Computed values

[r2SCAN+rVV10//rev-vdW-DF2] atomic O adsorbed on Ru(0001) precovered with 7.9 CO per nm², 1.02 nm² cell (remark: the same calculation in rev-vdW-DF2 missed its lab check on clean surfaces): ΔE_f [H2O(g)/H2(g) reference] = -0.30 eV, E_ads − E_ads(clean surface), positive if weaker = 0.43 eV
[r2SCAN+rVV10] substitutional N on the Se sublattice next to an adjacent V_Se in the same Se sublayer of unsupported monolayer 2H-MoSe2 (remark: not checked against measurements): defect formation energy in the neutral charge state, with chemical potentials set by N2 gas and solid Se = 4.23 eV